Calculated properties

| Crystal | System | Method | Remark | Result |
|---|---|---|---|---|
| aqueous-phase scission of the silicon–germanium bond in SiH<sub>2</sub>(OH)-Ge(SiH<sub>3</sub>)<sub>3</sub> (a molecular model for SiGe) by the HF<sub>2</sub>⁻ ion | 3 further explicit waters, etchant at 1 mol/L, associative path | ωB97M-V/SMD//B3LYP-D4 | this method missed its lab check; no saddle was found, so a constrained structure stands in for it | activation free energy from the separated reactants to the first transition state (Si–F bond formation) at 25 °C 62.1 kJ/mol |
| amorphous phase of In-Ga-Zn-O with 2:1:1 cation stoichiometry | Zn atom (bonded to 4 O; 2.33 Å from the defect) at interstitial H (charge -1; as a hydroxyl; nearest metals Zn at 2.3 Å, In at 2.6 Å, In at 2.7 Å, In at 3.0 Å and In at 3.0 Å) | HSE06 on r2SCAN geometries | such values missed their lab check; a learned potential made the glass; it may ionize in a larger cell; metals trap two of the electrons, and in HSE06 such forms are almost never as stable as charge +1 | zinc-67 quadrupolar coupling C_Q -13.9 MHz |
| NH<sub>3</sub>(ads) on Ir(211) | - | rev-vdW-DF2 | - | adsorption zero-point energy difference, adsorbed minus free state 0.12 eV; Bader net charge Q<sub>ads</sub> 0.22 e; ΔΦ (after minus before adsorption) at one adsorbate per 1.09 nm² -0.96 eV; highest unscaled harmonic adsorbate frequency ω<sub>max</sub> 3446 cm-1 |
| hydrogenated amorphous silicon carbonitride (SiCN:H) with 39% H (modelled as Si36N22C28H54) | reaction Si-CH3 + H2S → Si-SH + CH4 of one molecule with one Si-CH3 bond, at one 1.87 Å bond picked as typical, with the attacked Si bonded to 1 H and 3 C, and the leaving C to 3 H and 1 Si at angles of 105°, 113° and 114° to the bond | r2SCAN+rVV10 | the glass is a bond-switching model | zero-point correction ΔE<sub>ZPE</sub> for the intact molecule adjacent to the bond before reaction (vs. isolated molecule and pristine glass) 0.08 eV; reaction zero-point correction ΔZPE (vs. free gas and empty glass, by-product outgassed) 0.07 eV |